With harmonic transition-state theory on RPBE//rev-vdW-DF2, we obtain for the reaction Ru(cod)(CO)3* → Ru(cod)(CO)2* + CO* on Ru(0001) precovered with 10.1 H per nm² (1.59 nm² cell, cod: 1,5-cyclooctadiene) (remark: the search may have missed a lower arrangement of the layer; may be too fast, as any rise to the separated fragments isn't counted) a log10 of the reaction probability per collision from the gas (300 °C, if the layer doesn't block it) of -2.3.